Simulation summary

* cubic P1 Pd2 (space group Pa-3): DFT (r2SCAN) incompressibility 148 GPa
* DyRuSi2 (space group Cmcm): DFT (r2SCAN) incompressibility 137 GPa